Simulation summary

Calculations on tetragonal ZnBeTe2 [P-4m2] with r2SCAN+rVV10 yield a Zn root mean square displacement (1D RMSD) at 298 K of 0.110 Å, a Be root mean square displacement (1D RMSD) at 298 K of 0.110 Å and a Te root mean square displacement (1D RMSD) at 298 K of 0.093 Å.
Calculations on tetragonal ZnNi2F6 [P42/mnm] with r2SCAN+U yield a Zn root mean square displacement (1D RMSD) at 298 K of 0.080 Å, a Ni root mean square displacement (1D RMSD) at 298 K of 0.074 Å and a F root mean square displacement (1D RMSD) at 298 K of 0.099 Å.
Calculations on hexagonal La3MgAlSe7 [P63] with r2SCAN+rVV10 yield a La root mean square displacement (1D RMSD) at 298 K of 0.099 Å, a Mg root mean square displacement (1D RMSD) at 298 K of 0.101 Å, an Al root mean square displacement (1D RMSD) at 298 K of 0.098 Å and a Se root mean square displacement (1D RMSD) at 298 K of 0.097 Å.
Calculations on tetragonal Ag2ZnGeTe4 [I-4] with r2SCAN+rVV10 yield an Ag root mean square displacement (1D RMSD) at 298 K of 0.176 Å, a Zn root mean square displacement (1D RMSD) at 298 K of 0.145 Å, a Ge root mean square displacement (1D RMSD) at 298 K of 0.115 Å and a Te root mean square displacement (1D RMSD) at 298 K of 0.131 Å.
With r²SCAN, we obtain for orthorhombic strontium orthogermanate [Pna21] a Sr root mean square displacement (1D RMSD) at 298 K of 0.089 Å, a Ge root mean square displacement (1D RMSD) at 298 K of 0.070 Å and an O root mean square displacement (1D RMSD) at 298 K of 0.104 Å.
Calculations on langasite-type strontium tantalum gallium silicate with r²SCAN yield a Sr root mean square displacement (1D RMSD) at 298 K of 0.087 Å, a Ga root mean square displacement (1D RMSD) at 298 K of 0.073 Å, a Ta root mean square displacement (1D RMSD) at 298 K of 0.068 Å, a Si root mean square displacement (1D RMSD) at 298 K of 0.072 Å and an O root mean square displacement (1D RMSD) at 298 K of 0.096 Å.
With r²SCAN, we obtain for orthorhombic CaMgB14 [Imma] a Ca root mean square displacement (1D RMSD) at 298 K of 0.073 Å, a Mg root mean square displacement (1D RMSD) at 298 K of 0.070 Å and a B root mean square displacement (1D RMSD) at 298 K of 0.057 Å.
With r2SCAN+U, we obtain for monoclinic CuCr3(PO4)4 [Pm] a Cu root mean square displacement (1D RMSD) at 298 K of 0.070 Å, a Cr root mean square displacement (1D RMSD) at 298 K of 0.061 Å, a P root mean square displacement (1D RMSD) at 298 K of 0.061 Å and an O root mean square displacement (1D RMSD) at 298 K of 0.078 Å.
Calculations on Ca2MnWO6 [R3] with r2SCAN+U yield a Ca root mean square displacement (1D RMSD) at 298 K of 0.089 Å, a Mn root mean square displacement (1D RMSD) at 298 K of 0.077 Å, a W root mean square displacement (1D RMSD) at 298 K of 0.062 Å and an O root mean square displacement (1D RMSD) at 298 K of 0.089 Å.
Calculations on rhombohedral CaIn2TiO6 [R3] with r²SCAN yield a Ca root mean square displacement (1D RMSD) at 298 K of 0.079 Å, an In root mean square displacement (1D RMSD) at 298 K of 0.069 Å, a Ti root mean square displacement (1D RMSD) at 298 K of 0.068 Å and an O root mean square displacement (1D RMSD) at 298 K of 0.080 Å.
With r²SCAN, we obtain for MnScGaS4 [Pnma] a Mn root mean square displacement (1D RMSD) at 298 K of 0.117 Å, a Sc root mean square displacement (1D RMSD) at 298 K of 0.092 Å, a Ga root mean square displacement (1D RMSD) at 298 K of 0.095 Å and a S root mean square displacement (1D RMSD) at 298 K of 0.094 Å.
With r²SCAN, we obtain for rhombohedral Cu3TaTeSe3 [R3m] a Cu root mean square displacement (1D RMSD) at 298 K of 0.120 Å, a Ta root mean square displacement (1D RMSD) at 298 K of 0.082 Å, a Te root mean square displacement (1D RMSD) at 298 K of 0.101 Å and a Se root mean square displacement (1D RMSD) at 298 K of 0.102 Å.
Calculations on orthorhombic LaBiAl2O6 [Imm2] with r²SCAN yield a La root mean square displacement (1D RMSD) at 298 K of 0.070 Å, a Bi root mean square displacement (1D RMSD) at 298 K of 0.078 Å, an Al root mean square displacement (1D RMSD) at 298 K of 0.061 Å and an O root mean square displacement (1D RMSD) at 298 K of 0.079 Å.
With r²SCAN, we obtain for scheelite-type AgTcO4 [I41/a] an Ag root mean square displacement (1D RMSD) at 298 K of 0.134 Å, a Tc root mean square displacement (1D RMSD) at 298 K of 0.112 Å and an O root mean square displacement (1D RMSD) at 298 K of 0.138 Å.
With r2SCAN+rVV10, we obtain for trigonal Pd2Te3 [P-3m1] a Pd root mean square displacement (1D RMSD) at 298 K of 0.099 Å and a Te root mean square displacement (1D RMSD) at 298 K of 0.101 Å.
Calculations on monoclinic Sr2BiRuO6 [P21/c] with r²SCAN yield a Sr root mean square displacement (1D RMSD) at 298 K of 0.096 Å, a Bi root mean square displacement (1D RMSD) at 298 K of 0.084 Å, a Ru root mean square displacement (1D RMSD) at 298 K of 0.060 Å and an O root mean square displacement (1D RMSD) at 298 K of 0.106 Å.
With r²SCAN, we obtain for monoclinic hafnium molybdate [C2/c] a Hf root mean square displacement (1D RMSD) at 298 K of 0.063 Å, a Mo root mean square displacement (1D RMSD) at 298 K of 0.077 Å and an O root mean square displacement (1D RMSD) at 298 K of 0.103 Å.
With r2SCAN+rVV10, we obtain for triclinic CoNb2S6 [P-1] a Co root mean square displacement (1D RMSD) at 298 K of 0.105 Å, a Nb root mean square displacement (1D RMSD) at 298 K of 0.082 Å and a S root mean square displacement (1D RMSD) at 298 K of 0.092 Å.
With r²SCAN, we obtain for rhombohedral aluminium nitride [R3m] an Al root mean square displacement (1D RMSD) at 298 K of 0.055 Å and a N root mean square displacement (1D RMSD) at 298 K of 0.058 Å.
With r²SCAN, we obtain for CsPdF3 [Pm-3m] a Cs root mean square displacement (1D RMSD) at 298 K of 0.107 Å, a Pd root mean square displacement (1D RMSD) at 298 K of 0.075 Å and a F root mean square displacement (1D RMSD) at 298 K of 0.114 Å.
With r²SCAN, we obtain for BiIrS [P213] a Bi root mean square displacement (1D RMSD) at 298 K of 0.061 Å, an Ir root mean square displacement (1D RMSD) at 298 K of 0.058 Å and a S root mean square displacement (1D RMSD) at 298 K of 0.066 Å.
Calculations on hambergite (Be2(BO3)(OH)) with r²SCAN yield a Be root mean square displacement (1D RMSD) at 298 K of 0.074 Å, a H root mean square displacement (1D RMSD) at 298 K of 0.144 Å, a B root mean square displacement (1D RMSD) at 298 K of 0.069 Å and an O root mean square displacement (1D RMSD) at 298 K of 0.078 Å.
Calculations on Ta4NiP [P4/mcc] with r²SCAN yield a Ta root mean square displacement (1D RMSD) at 298 K of 0.057 Å, a Ni root mean square displacement (1D RMSD) at 298 K of 0.056 Å and a P root mean square displacement (1D RMSD) at 298 K of 0.061 Å.
With r2SCAN+rVV10, we obtain for orthorhombic zinc(II) chloride a Zn root mean square displacement (1D RMSD) at 298 K of 0.155 Å and a Cl root mean square displacement (1D RMSD) at 298 K of 0.164 Å.